Simulation summary

## InPoI in P2_1/c
r2SCAN+rVV10 results
Bader volume averaged over In sites: 24.8 Å³
Bader volume averaged over Po sites: 43.9 Å³
Bader volume averaged over I sites: 51.4 Å³

## NiAs-type cobalt monoantimonide
r²SCAN results
Re εr at 633 nm wavelength: -3.0
imaginary part of the dielectric constant at a wavelength of 633 nm: 15

## AuBe5-type LuCu5
r²SCAN results
volume per atom: 13.7 A^3/atom

## Li3US4 in P2/c
r²SCAN results
modulus of the U atomic spin moment with SO coupling: 1.07 Bohr magnetons

## Nb6SnTe in Pm-3
r²SCAN results
unscreened intraband plasma energy: 2.28 eV
lowest plasmon energy: 20.61 eV
percentage of solar radiation absorbed by an opaque slab: 39 %
T_lum (film thickness 10 nm): 14 %
avg. Im ε_inter for λ from 800 to 2500 nm: 50

## SrAg2SnSi in I4mm
r²SCAN results
unscreened intraband plasma energy: 5.26 eV
smallest principal Drude plasma energy ħω_p: 4.86 eV
lowest plasmon energy: 12.20 eV
percentage of solar radiation absorbed by an opaque slab: 47 %
T_lum (film thickness 10 nm): 38 %
energy width ΔE of the hyperbolic window: 0.00 eV

## Mg7In12Sn in R-3
r²SCAN results
volume per atom: 24.4 A^3/atom

## Sc8CP3Se3 in R-3m
r²SCAN results
volume-specific absorption cross-section σ_abs/V of a small sphere in H₂O (400–700 nm): 11 μm²/μm³
volume-specific absorption cross-section σ_abs/V of a small sphere in H₂O (700–1350 nm): 14 μm²/μm³

## Sc2Cu6Al in P-3m1
r²SCAN results
ρλ figure of merit along the worst transport axis: 15.3 ×10⁻¹⁶ Ω m²

## Ti3Se4 in P6_3/m
r²SCAN results
electronic DOS at the Fermi energy: 0.38 per eV per atom

## Ca2Pd in Pnma
r²SCAN results
reflectivity at 450 nm: 39 %
reflectivity at 550 nm: 56 %
reflectivity at 633 nm: 67 %
reflectivity at 650 nm: 68 %

## CaMgPd2Ge2 in P-3m1
r²SCAN results
electronic DOS at the Fermi energy: 0.43 per eV per atom

## Sr2Rh6P5 in I4/mmm
r²SCAN results
compression modulus: 109 GPa

## C6H2ClN3O6 in P21/c
r2SCAN+rVV10 results
zz component of the Cl electric-field-gradient tensor in its principal axis system: 38.8 ×10²¹ V/m²
EFG asymmetry (Cl): 0.21
size of the Cl NMR quadrupolar coupling CQ: 76.6 MHz
highest ν_NQR(Cl): 38.6 MHz

## C8H8BrNO4S in P-1
r2SCAN+rVV10 shifted to the HSE06 gap results
long-wavelength refractive index: 1.76
clamped-ion dielectric permittivity ε(∞): 3.09
optical constant n at 589 nm: 1.80
long-wavelength birefringence: 0.327
double refraction for 589 nm light: 0.368
Abbe value: 28

## Y8PSe3S4 in R-3m
r²SCAN results
remark: metallic, and in good metals electrons carry most of the heat
B/G: 1.84
longitudinal sound velocity vL: 5.49 km s⁻¹
shear wave velocity: 3.08 km s⁻¹
mean acoustic wave velocity: 3.43 km s⁻¹
characteristic Debye temperature Θ: 362 K
minimum lattice thermal conductivity: 0.82 W/m-K